Computed values

monoclinic O2Zr (space group P21/c), defect pair of a Ca-for-Zr substitution and a Ca-for-Zr substitution; hybrid DFT (HSE06); E_bind (E_F = E_v + E_g/2, positive if bound): -0.65 eV; E_bind (n-type limit, E_F = E_c, positive if bound): -0.65 eV
GdY15O24 (space group C2), (110) surface, ending in YO3 over 2 Y, from the bulk band edges; hybrid DFT (HSE06); ionization potential: 5.8 eV
kyanite-type Al2GeO5 (space group P-1), Al vacancy, site 2i at 0.04 0.32 0.3; r²SCAN with HSE06 band edges (remark: further charges may be stable); zero-phonon energy for electron capture at a centre of charge -2: 2.66 eV; lattice relaxation energy for electron capture by the -2 charge state: 1.38 eV; ⟨ħω⟩ (e⁻ capture, initial q = -2): 71 meV; lower bound to the Huang-Rhys S factor for electron capture at a centre in charge state -2: 19.3; classical electron capture barrier ΔE_b (initial charge -2): 0.30 eV; luminescence band maximum for radiative capture of an electron by the defect with charge -2: 1.28 eV
C24H18Cu2I2N4O3 (space group C2), H-site vacancy, site 4c at 0.13 0.89 0.68; r²SCAN+rVV10 with HSE06 band edges (remark: further charges may be stable); unpaired-spin count for q = 0: 1; unpaired-spin count for q = -1: 0.00
ZnVAlO4 (space group I41/amd), random alloy; hybrid DFT (HSE06); theoretical E_g: 2.9 eV
ordered Mg0.75Hg0.25Se (space group P-43m), H in an interstitial position; DD-RSH-CAM; (+/-) thermodynamic transition level above the valence band edge: 2.46 eV; (+/-) thermodynamic transition level below the conduction band edge: 0.57 eV
geikielite (MgO3Ti), Ti-site vacancy; r²SCAN with HSE06 band edges; (4+/3+) thermodynamic transition level above the valence band edge: 0.70 eV; (4+/3+) thermodynamic transition level below the conduction band edge: 4.61 eV; (+/0) thermodynamic transition level above the valence band edge: 1.83 eV; (+/0) thermodynamic transition level below the conduction band edge: 3.48 eV; (0/3-) thermodynamic transition level above the valence band edge: 2.41 eV; (0/3-) thermodynamic transition level below the conduction band edge: 2.90 eV
Bi4GeS7(010) surface (space group Cm), outermost layer Bi4GeS7, subsurface Bi4GeS7; r²SCAN+rVV10; direction-averaged surface stress (tensile positive): 0.0 N/m
LiPdGaF6 (space group P-31c), (0001) surface, ending in half a plane of Pd over 3 F, from the bulk band edges; hybrid DFT (HSE06); ionization potential: 9.8 eV
Si, defect pair of Ga at a substitutional site and Se at a substitutional site; DFT (r2SCAN); lowest energy found relative to the nearest-neighbour configuration for defects 3.85 Å apart in charge state +1: 0.74 eV; lowest energy found relative to the nearest-neighbour configuration for defects 4.52 Å apart in charge state +1: 0.85 eV; lowest energy found relative to the nearest-neighbour configuration for defects 5.45 Å apart in charge state +1: 0.92 eV
BCo3 (space group Pnma), dilute Sn solute; DFT (r2SCAN) (remark: it replaces Co); ΔH_sol at saturation: 1.79 eV; solute relaxation volume: 8.3 Å³ per solute atom
sapphire (Al2O3), Hf-for-Al substitution; PBE0; (+/0) thermodynamic transition level above the valence band edge: 7.17 eV; (0/-) thermodynamic transition level above the valence band edge: 7.82 eV
W3NiB3 (space group Cmcm), (100) surface, ending in W3NiB3 over W3NiB3; DFT (r2SCAN); surface energy: 4.1 J/m^2
AgCuSiTe4Zn (space group I-4), Al-for-Zn substitution; hybrid DFT (HSE06) (remark: further charges may be stable); (+/0) thermodynamic transition level above the valence band edge: 0.97 eV; (+/0) thermodynamic transition level below the conduction band edge: 0.01 eV
NaS2 (space group I-42d), Cl-for-S substitution, site 16e at 0.03 0.25 0.3; r²SCAN with HSE06 band edges (remark: further charges may be stable); emission FWHM at room temperature for electron capture in charge state 0: 0.40 eV
orthorhombic Cu2S4SiZn, F-for-S substitution, site 2a at 0 0.36 0.87; hybrid DFT (HSE06); (+/-) thermodynamic transition level above the valence band edge: 1.84 eV; (+/-) thermodynamic transition level below the conduction band edge: 0.83 eV